NbTa2Si6 (niobium tantalum silicide) [C222, no. 21], on the lattice of NbV2Si6 / PBE / near-Fermi-level density of states (DOS, window half-width ≈ 0.2 eV): 0.355 states/eV per atom